First-principles data

tetragonal Sr2Ag4Zn3Ga (P-4m2) by r²SCAN => states at the Fermi level 0.41 per eV per atom
orthorhombic Sc6NiPd5 (Immm) by r²SCAN => width of hyperbolic range 0.00 eV, mean interband ε2 from 800 to 2500 nm 10